{"formula": "Hf₂MoO₆", "sg": "P-1", "case": "at 600 K", "xc": "r2SCAN+U", "cubic forces at classical thermal displacements percent of harmonic": 18, "four phonon percent of heat carrying phonons scattering": 5, "tunnelling percent of conductivity": 7}
{"formula": "Sc3OsC4", "sg": "C2/m", "case": "electrons", "xc": "r2SCAN with spin–orbit coupling", "remark": "The undoped crystal's own electrons and holes change the coefficient by 10 μV/K or more up to 10²¹ per cm³ at 300 K, up to 10²¹ at 600 K and up to 10²¹ at 900 K, and the second set's often at heavier doping and lower temperature too. Those values, of which some even have their sign reversed, hang on the overlap, and on giving electrons and holes the same relaxation time. r2SCAN can close a real gap. HSE06 gives these bands no gap", "Seebeck coefficient at 600 K (doping 1e+18 per cm³) [μV/K]": 23, "Seebeck coefficient at 600 K (doping 1e+19 per cm³) [μV/K]": 23, "Seebeck coefficient at 600 K (doping 1e+20 per cm³) [μV/K]": 23, "Seebeck coefficient at 600 K (doping 1e+21 per cm³) [μV/K]": 20}